| Formula | Functional | Remark | BDE_298 [kJ/mol] |
|---|---|---|---|
| gas-phase reaction CuCp → Cu + Cp | CCSD(T)//PBE0-D3(BJ) | not checked against measurements; the program warned about an electronic state | 259.6 |
| the gas-phase reaction TaCl4(OAc) → TaCl4 + OAc | CCSD(T)//PBE0-D3(BJ) | not checked against measurements; the program warned about an electronic state | 426.6 |